First-principles data

R-3 Zn2SiO4(11-20) on R-3m Cs2O(0001) | r2SCAN+rVV10 | work of separation: 0.517 J/m² | shortest distance across: 2.90 Å | interface dipole: 2.82 eV